Simulation summary

Q: What does r²SCAN give for an O atom (bonded to 1 In, 1 Ga and 2 Zn; 3.95 Å from the defect) at an O vacancy holding one H (charge +1; as H on metal; the missing O was bonded to 1 In, 1 Ga and 2 Zn; nearest metals Ga at 1.9 Å, Zn at 2.3 Å, Zn at 2.4 Å, In at 2.5 Å and Zn at 3.2 Å) in amorphous InGaZnO<sub>4</sub> (remark: not checked against measurements; a learned potential made the glass; without the cell's charged background, about 0.2 eV higher per unit of positive charge; with the core hole its sign may differ)?
A: The O 1s binding energy shift without final-state effects, relative to the O average in the defect-free film is 0.12 eV and the ΔE<sub>B</sub>(O 1s, initial state) with respect to the same site in the defect-free cell is 0.25 eV.